NaAgAl2(CO3)2(OH)4 (C2/m) / DFT (r2SCAN) / calculated band gap: 3.7 eV
triclinic Hg3Cd8MoAsTe8Se3 (P1) / hybrid DFT (HSE06) / calculated band gap: 0.7 eV
LaBP2 (I-42d) / HSE06+D3 / calculated band gap: 0.0 eV
monoclinic HfMo8Al (C2/m) / DFT (r2SCAN) / calculated band gap: 0.0 eV
tetragonal CsMgAs (P4/nmm) / HSE06+D3 / calculated band gap: 1.7 eV
LiMgOF (P4/nmm) / hybrid DFT (HSE06) / calculated band gap: 7.3 eV
rhombohedral AgZnInO3 (R3m) / hybrid DFT (HSE06) / calculated band gap: 1.9 eV
triclinic K16Ti15OsS40 (P1) / r²SCANh / calculated band gap: 1.5 eV
tetragonal Li2Ir2B (P4/mbm) / DFT (r2SCAN) / calculated band gap: 0.0 eV
orthorhombic HoSc3Se (Cmcm) / DFT (r2SCAN) (remark: 4f levels left out) / calculated band gap: 0.0 eV
monoclinic Li2Ba3(O2)4 (C2/c) / hybrid DFT (HSE06) / calculated band gap: 4.1 eV
In7GaO12 (C2/c) / G0W0 with spin-orbit coupling / calculated band gap: 3.0 eV
tetragonal Bi6Cu2ThO8Br8 (I4/mmm) / HSE06+D3 / calculated band gap: 1.7 eV
tetragonal CuAlSn2As4 (I-4) / hybrid DFT (HSE06) / calculated band gap: 0.6 eV
cubic Li3PoF (Pm-3m) / hybrid DFT (HSE06) / calculated band gap: 3.1 eV
β-B2O3 (Cmc2_1) / HSEsol / calculated band gap: 10.6 eV [experiment: B2O3 (α, hexagonal, P3121): band gap 9.0 eV]